La2NiPtO6 (space group C2/m), Fe substituting for Ni, 1 in 4; r2SCAN meta-GGA (remark: not the ground state); net spin moment of the cell: 10 μB; largest spin moment on one atom: 3.607 μB